First-principles data

Q: What does r2SCAN+U give for cubic perovskite strontium manganese trioxide?
A: The E$_f$ is -2.51 eV/atom.